Calculated properties

According to optB88-vdW, Bi substituting for Hf (BiHf) in orthorhombic Hf1 Pt1 Si1 (space group No. 62) (1 out of 8) (remark: doubtful: it includes the strain energy of another functional's geometry) has a substitution energy of 4.81 eV.